Calculated properties

| crystal | symmetry | method | result |
|---|---|---|---|
| NiRh₅Zn₆ | Immm, No. 71 | DFT-r2SCAN | unscreened free-electron (Drude) plasma energy 6.01 eV; lowest principal unscreened plasma frequency 5.65 eV; lowest plasmon energy ħω_pl 19.29 eV; plasmonic quality factor −ε_1/ε_2 at 633 nm 0.04; percentage of solar radiation absorbed by an opaque slab 37 %; visible light transmittance of a 10 nm film 27 % |
| Sc₄BCl₆ | Pbam, No. 55 | DFT-r2SCAN | unscreened free-electron (Drude) plasma energy 1.53 eV; lowest principal unscreened plasma frequency 0.64 eV; lowest plasmon energy ħω_pl 1.13 eV; extent of the optically clear region above the plasmon energy 0.40 eV; percentage of solar radiation absorbed by an opaque slab 78 %; visible light transmittance of a 10 nm film 64 % |
| Y6As2PSe3 | C2/m | DFT-r2SCAN | unscreened free-electron (Drude) plasma energy 4.06 eV; lowest principal unscreened plasma frequency 3.54 eV; lowest plasmon energy ħω_pl 1.74 eV; extent of the optically clear region above the plasmon energy 0.39 eV; percentage of solar radiation absorbed by an opaque slab 54 %; visible light transmittance of a 10 nm film 77 % |
| Y₅GeP₄ | I4/m, No. 87 | DFT-r2SCAN | unscreened free-electron (Drude) plasma energy 2.87 eV; lowest principal unscreened plasma frequency 2.56 eV; lowest plasmon energy ħω_pl 16.20 eV; percentage of solar radiation absorbed by an opaque slab 61 %; visible light transmittance of a 10 nm film 48 %; bandwidth of hyperbolic dispersion 0.00 eV |
| Ni₈Sn | I4/mmm, No. 139 | DFT-r2SCAN | unscreened free-electron (Drude) plasma energy 5.24 eV; lowest plasmon energy ħω_pl 12.21 eV; plasmonic quality factor −ε_1/ε_2 at 633 nm 0.62; percentage of solar radiation absorbed by an opaque slab 31 %; visible light transmittance of a 10 nm film 24 %; bandwidth of hyperbolic dispersion 0.00 eV |
| Sr₃Zn₄Sn₂ | C2/m, No. 12 | DFT-r2SCAN | unscreened free-electron (Drude) plasma energy 3.20 eV; lowest principal unscreened plasma frequency 2.56 eV; lowest plasmon energy ħω_pl 11.28 eV; plasmonic quality factor −ε_1/ε_2 at 633 nm 0.34; percentage of solar radiation absorbed by an opaque slab 46 %; visible light transmittance of a 10 nm film 35 % |
| MgAg6Ga2 | C2/m | DFT-r2SCAN | unscreened free-electron (Drude) plasma energy 7.31 eV; lowest principal unscreened plasma frequency 7.05 eV; lowest plasmon energy ħω_pl 9.15 eV; plasmonic quality factor −ε_1/ε_2 at 633 nm 1.1; percentage of solar radiation absorbed by an opaque slab 21 %; visible light transmittance of a 10 nm film 28 % |
| Zr₂Cu₅Al | Pbam, No. 55 | DFT-r2SCAN | unscreened free-electron (Drude) plasma energy 3.53 eV; lowest principal unscreened plasma frequency 2.76 eV; lowest plasmon energy ħω_pl 14.53 eV; plasmonic quality factor −ε_1/ε_2 at 633 nm 0.20; percentage of solar radiation absorbed by an opaque slab 42 %; visible light transmittance of a 10 nm film 25 % |
| Mn₃GeC | Pm-3m, No. 221 | DFT-r2SCAN | unscreened free-electron (Drude) plasma energy 2.80 eV; lowest plasmon energy ħω_pl 16.73 eV; percentage of solar radiation absorbed by an opaque slab 43 %; visible light transmittance of a 10 nm film 23 %; mean imaginary part of the interband dielectric function from 800 to 2500 nm 42 |
| Ba₂Rh₅As₄ | Fmmm, No. 69 | DFT-r2SCAN | unscreened free-electron (Drude) plasma energy 3.09 eV; lowest principal unscreened plasma frequency 2.34 eV; lowest plasmon energy ħω_pl 11.96 eV; percentage of solar radiation absorbed by an opaque slab 49 %; visible light transmittance of a 10 nm film 33 %; bandwidth of hyperbolic dispersion 0.00 eV |
| La₄SiPSe₂ | P2/m, No. 10 | r2SCAN+rVV10 | unscreened free-electron (Drude) plasma energy 3.24 eV; lowest principal unscreened plasma frequency 3.17 eV; lowest plasmon energy ħω_pl 0.89 eV; extent of the optically clear region above the plasmon energy 0.00 eV; percentage of solar radiation absorbed by an opaque slab 67 %; visible light transmittance of a 10 nm film 56 % |
| MgTi₅Rh₆ | Immm, No. 71 | DFT-r2SCAN | unscreened free-electron (Drude) plasma energy 3.54 eV; lowest principal unscreened plasma frequency 2.93 eV; lowest plasmon energy ħω_pl 10.62 eV; percentage of solar radiation absorbed by an opaque slab 45 %; visible light transmittance of a 10 nm film 27 %; bandwidth of hyperbolic dispersion 0.00 eV |
| V₄Mo₃Pd | P4/mmm, No. 123 | DFT-r2SCAN | unscreened free-electron (Drude) plasma energy 3.78 eV; lowest principal unscreened plasma frequency 3.63 eV; lowest plasmon energy ħω_pl 10.84 eV; plasmonic quality factor −ε_1/ε_2 at 633 nm 0.32; percentage of solar radiation absorbed by an opaque slab 31 %; visible light transmittance of a 10 nm film 13 % |
| Ca₂YZn₄Ge₄ | Immm, No. 71 | DFT-r2SCAN | unscreened free-electron (Drude) plasma energy 3.58 eV; lowest principal unscreened plasma frequency 2.18 eV; lowest plasmon energy ħω_pl 14.16 eV; percentage of solar radiation absorbed by an opaque slab 52 %; visible light transmittance of a 10 nm film 25 %; bandwidth of hyperbolic dispersion 0.00 eV |
| WRuB | C2/m, No. 12 | DFT-r2SCAN | unscreened free-electron (Drude) plasma energy 4.92 eV; lowest principal unscreened plasma frequency 4.44 eV; percentage of solar radiation absorbed by an opaque slab 42 %; visible light transmittance of a 10 nm film 14 %; bandwidth of hyperbolic dispersion 0.00 eV; mean imaginary part of the interband dielectric function from 800 to 2500 nm 34 |
| V₄Ru₅Ge | P4/mmm, No. 123 | DFT-r2SCAN | unscreened free-electron (Drude) plasma energy 4.02 eV; lowest principal unscreened plasma frequency 2.16 eV; lowest plasmon energy ħω_pl 16.47 eV; percentage of solar radiation absorbed by an opaque slab 39 %; visible light transmittance of a 10 nm film 12 %; bandwidth of hyperbolic dispersion 0.00 eV |
| La₃Ru₃Al | Cmcm, No. 63 | DFT-r2SCAN | unscreened free-electron (Drude) plasma energy 3.08 eV; lowest principal unscreened plasma frequency 2.34 eV; lowest plasmon energy ħω_pl 11.84 eV; percentage of solar radiation absorbed by an opaque slab 40 %; visible light transmittance of a 10 nm film 17 %; bandwidth of hyperbolic dispersion 0.00 eV |
| CaY₆S₈ | Fm-3m, No. 225 | DFT-r2SCAN | unscreened free-electron (Drude) plasma energy 4.72 eV; lowest plasmon energy ħω_pl 2.19 eV; extent of the optically clear region above the plasmon energy 1.47 eV; plasmonic quality factor −ε_1/ε_2 at 633 nm 1.3; percentage of solar radiation absorbed by an opaque slab 46 %; visible light transmittance of a 10 nm film 89 % |
| MnPd7Sb2 | I4/mmm | DFT-r2SCAN | unscreened free-electron (Drude) plasma energy 5.02 eV; lowest principal unscreened plasma frequency 4.66 eV; plasmonic quality factor −ε_1/ε_2 at 633 nm 0.26; percentage of solar radiation absorbed by an opaque slab 38 %; visible light transmittance of a 10 nm film 23 %; bandwidth of hyperbolic dispersion 0.00 eV |
| Mg₃Rh₅Si₆ | Pmmn, No. 59 | DFT-r2SCAN | unscreened free-electron (Drude) plasma energy 3.71 eV; lowest principal unscreened plasma frequency 1.36 eV; lowest plasmon energy ħω_pl 19.60 eV; plasmonic quality factor −ε_1/ε_2 at 633 nm 0.20; percentage of solar radiation absorbed by an opaque slab 42 %; visible light transmittance of a 10 nm film 31 % |
| ScVFe2 | P4/mmm | DFT-r2SCAN | unscreened free-electron (Drude) plasma energy 4.73 eV; lowest principal unscreened plasma frequency 4.28 eV; lowest plasmon energy ħω_pl 14.89 eV; plasmonic quality factor −ε_1/ε_2 at 633 nm 0.05; percentage of solar radiation absorbed by an opaque slab 41 %; visible light transmittance of a 10 nm film 23 % |
| Sr₃Ir₂In₃ | C2/m, No. 12 | DFT-r2SCAN | unscreened free-electron (Drude) plasma energy 3.29 eV; lowest principal unscreened plasma frequency 2.01 eV; lowest plasmon energy ħω_pl 11.13 eV; plasmonic quality factor −ε_1/ε_2 at 633 nm 0.33; percentage of solar radiation absorbed by an opaque slab 43 %; visible light transmittance of a 10 nm film 40 % |
| Mg₄In₅Sn | P4/mmm, No. 123 | DFT-r2SCAN | unscreened free-electron (Drude) plasma energy 7.78 eV; lowest principal unscreened plasma frequency 6.90 eV; lowest plasmon energy ħω_pl 11.66 eV; plasmonic quality factor −ε_1/ε_2 at 633 nm 2.4; percentage of solar radiation absorbed by an opaque slab 13 %; visible light transmittance of a 10 nm film 16 % |
| Ga₃Ge | Fm-3m, No. 225 | DFT-r2SCAN | unscreened free-electron (Drude) plasma energy 12.23 eV; lowest plasmon energy ħω_pl 14.68 eV; plasmonic quality factor −ε_1/ε_2 at 633 nm 2.8; percentage of solar radiation absorbed by an opaque slab 8 %; visible light transmittance of a 10 nm film 7 %; mean imaginary part of the interband dielectric function from 800 to 2500 nm 58 |
| ScNiPdAu | I-4m2, No. 119 | DFT-r2SCAN | unscreened free-electron (Drude) plasma energy 4.36 eV; lowest principal unscreened plasma frequency 3.63 eV; lowest plasmon energy ħω_pl 11.00 eV; percentage of solar radiation absorbed by an opaque slab 44 %; visible light transmittance of a 10 nm film 22 %; bandwidth of hyperbolic dispersion 0.00 eV |
| BaAu₃In₄ | P4/mmm, No. 123 | DFT-r2SCAN | unscreened free-electron (Drude) plasma energy 5.63 eV; lowest principal unscreened plasma frequency 4.41 eV; lowest plasmon energy ħω_pl 10.65 eV; plasmonic quality factor −ε_1/ε_2 at 633 nm 0.78; percentage of solar radiation absorbed by an opaque slab 31 %; visible light transmittance of a 10 nm film 28 % |
| MgIr₆Al₅ | Immm, No. 71 | DFT-r2SCAN | unscreened free-electron (Drude) plasma energy 5.33 eV; percentage of solar radiation absorbed by an opaque slab 47 %; visible light transmittance of a 10 nm film 32 %; mean imaginary part of the interband dielectric function from 800 to 2500 nm 17 |
| YMg₂Al₂ | I4/mmm, No. 139 | DFT-r2SCAN | unscreened free-electron (Drude) plasma energy 4.42 eV; lowest plasmon energy ħω_pl 12.71 eV; plasmonic quality factor −ε_1/ε_2 at 633 nm 0.42; percentage of solar radiation absorbed by an opaque slab 39 %; visible light transmittance of a 10 nm film 26 %; bandwidth of hyperbolic dispersion 0.00 eV |
| MgPt7Ge2 | I4/mmm | DFT-r2SCAN | unscreened free-electron (Drude) plasma energy 3.91 eV; lowest principal unscreened plasma frequency 3.72 eV; lowest plasmon energy ħω_pl 17.86 eV; plasmonic quality factor −ε_1/ε_2 at 633 nm 0.20; percentage of solar radiation absorbed by an opaque slab 36 %; visible light transmittance of a 10 nm film 18 % |
| VZn₃ | P4/mmm, No. 123 | DFT-r2SCAN | unscreened free-electron (Drude) plasma energy 3.25 eV; lowest principal unscreened plasma frequency 2.77 eV; lowest plasmon energy ħω_pl 14.55 eV; percentage of solar radiation absorbed by an opaque slab 48 %; visible light transmittance of a 10 nm film 23 %; bandwidth of hyperbolic dispersion 0.00 eV |
| D019 La₃Al | - | DFT-r2SCAN | unscreened free-electron (Drude) plasma energy 3.49 eV; lowest principal unscreened plasma frequency 2.89 eV; plasmonic quality factor −ε_1/ε_2 at 633 nm 0.36; percentage of solar radiation absorbed by an opaque slab 35 %; visible light transmittance of a 10 nm film 18 %; mean imaginary part of the interband dielectric function from 800 to 2500 nm 41 |
| Zr₆GeAs₃P₂ | C2/m, No. 12 | DFT-r2SCAN | unscreened free-electron (Drude) plasma energy 3.47 eV; lowest principal unscreened plasma frequency 2.59 eV; lowest plasmon energy ħω_pl 18.45 eV; percentage of solar radiation absorbed by an opaque slab 47 %; visible light transmittance of a 10 nm film 30 %; bandwidth of hyperbolic dispersion 0.00 eV |